Calculated properties

Crystal & Space group & Case & Method & Computed band gap [eV] \\
\hline
La4N2S3 & No. 58 & (100) surface, slab thickness = 6.8 Å & GGA-PBE & 1.56 \\